Within r²SCAN+U, CaCrO5P (C2/c, no. 15) is found to have a Cr quadrupolar coupling constant CQ (absolute value) of 59.3 MHz, a highest nuclear quadrupole resonance frequency of chromium of 29.6 MHz, a main component Vzz of the EFG tensor at P of -0.58 ×10²¹ V/m² and an asymmetry parameter of the electric field gradient at P of 0.91.
ReRb2I2Br4 (I4/m, no. 87) was studied in r²SCAN+rVV10, where its average atomic basin volume of rubidium from Bader analysis equals 28.9 Å³, its average atomic basin volume of rhenium from Bader analysis equals 15.7 Å³, its average atomic basin volume of iodine from Bader analysis equals 44.9 Å³ and its average atomic basin volume of bromine from Bader analysis equals 36.7 Å³.
Within r2SCAN meta-GGA, AlMg2Sc3 (P4/mmm, no. 123) is found to have a density of states at the Fermi level of 0.61 per eV per atom.
Within r²SCAN+rVV10, RhI2Cl (C2/m) is found to have a valence-band density-of-states effective mass of 3.1 m0, an effective density of states for holes at T = 300 K of 1.4e+20 cm⁻³ and a splitting of the top two valence bands of 0.28 eV.
Within r2SCAN meta-GGA, CoPdGe4 (R-3m) is found to have a mean Bader charge on cobalt atoms of -0.28 e, a mean Bader charge on palladium atoms of -0.55 e and a mean Bader charge on germanium atoms of 0.21 e.
ZrTl2Cl5F (I4mm, no. 107) was studied in r²SCAN+rVV10, where its enthalpy of formation equals -2.03 eV per atom.
Within r2SCAN meta-GGA, VScCa2O6 (P21/c, no. 14) is found to have an electron occupation of the 3d subshell per scandium atom of 1.2, an occupied Sc 3d band center relative to the valence band maximum of -2.43 eV, an electron occupation of the 3d subshell per vanadium atom of 2.8, an occupied V 3d band center relative to the valence band maximum of -3.48 eV, an electron occupation of the 2p subshell per oxygen atom of 5.0 and an occupied O 2p band center relative to the valence band maximum of -1.87 eV.
Mg4YLa3 (P4/mmm, no. 123) was studied in r2SCAN meta-GGA, where its magnetic moment per atom equals 0.01 μ_B/atom.